First-principles data

Ba₂PbAs₂ in Cmc2₁ / MACE-MPA-0 (machine-learned potential) (remark: without LO-TO splitting) / ω_max(Γ) 144 cm^-1